Simulation summary

Compound, Space group, Case, Theory, Result
BaFeAsO6, P312, on the lattice of BaRuAsO6, DFT (r2SCAN), mean nearest-neighbour (NN) spacing 1.959 Å; mean distance d_avg of the 6 nearest atoms from the Fe site 1.884 Å
chalcopyrite CuInS2, I-42d, "-3% biaxial strain in the (100) plane, other dimensions held", DFT (r2SCAN), mean nearest-neighbour (NN) spacing 2.304 Å; shortest S–neighbor distance in the first coordination shell 2.255 Å; longest S–neighbour distance in the first coordination sphere 2.452 Å
cesium gold chloride (Cs₂AuCl), "Cmcm, no. 63", "+2.4% biaxial strain in (001), no Poisson relaxation", hybrid DFT (HSE06), mean nearest-neighbour (NN) spacing 3.415 Å; shortest Cs–neighbor distance in the first coordination shell 3.529 Å; longest Cs–neighbour distance in the first coordination sphere 3.722 Å
thallium bismuth disulfide (TlBiS₂), "R3m, no. 160", in the unit cell of TlBiSe₂, hybrid DFT (HSE06), mean nearest-neighbour (NN) spacing 2.911 Å; first-shell ⟨d⟩ at the S site 2.946 Å
ScNbC2, R-3m, on the lattice of TiNbC2, DFT (r2SCAN), mean nearest-neighbour (NN) spacing 2.189 Å; mean distance d_avg of the 6 nearest atoms from the Sc site 2.236 Å
strontium lead tin oxide (SrPbSn₂O₆), "R3, no. 146", "+1.6% strain along [0001], no Poisson relaxation", DFT (r2SCAN), mean nearest-neighbour (NN) spacing 2.137 Å; shortest Pb–neighbor distance in the first coordination shell 2.345 Å; longest Pb–neighbour distance in the first coordination sphere 2.345 Å
geikielite (magnesium titanium trioxide), -, "-4.5% strain along [0001], no Poisson relaxation", DFT (r2SCAN), mean nearest-neighbour (NN) spacing 1.893 Å; shortest Mg–neighbor distance in the first coordination shell 2.006 Å; longest Mg–neighbour distance in the first coordination sphere 2.108 Å
palladium copper oxide (PdCuO₂), "C2/m, no. 12", in the unit cell of PdAgO₂, DFT (r2SCAN), mean nearest-neighbour (NN) spacing 1.945 Å; mean distance d_avg of the 2 nearest atoms from the Cu site 1.921 Å
barium ruthenium thallium oxide (Ba₂RuTlO₆), "Fm3̄m, no. 225", in the unit cell of Ba₂RuAlO₆, hybrid DFT (HSE06), mean nearest-neighbour (NN) spacing 2.066 Å; mean distance d_avg of the 6 nearest atoms from the Tl site 2.072 Å
bismuth scandium oxide (BiScO₃), "R3c, no. 161", in the unit cell of BiGaO₃, DFT (r2SCAN), mean nearest-neighbour (NN) spacing 2.062 Å; mean distance d_avg of the 6 nearest atoms from the Sc site 2.043 Å
Sr₅Sb₂OTe, "P4/mmm, no. 123", in the unit cell of Ba₅Sb₂OTe, DFT (r2SCAN), mean nearest-neighbour (NN) spacing 3.120 Å; first-shell ⟨d⟩ at the Sr site 3.276 Å
1T-vanadium(IV) sulfide, -, [112̄0]–[0001] shear strain: +2.25%, r²SCAN+D3(BJ), mean nearest-neighbour (NN) spacing 2.350 Å; shortest S–neighbor distance in the first coordination shell 2.350 Å; longest S–neighbour distance in the first coordination sphere 2.354 Å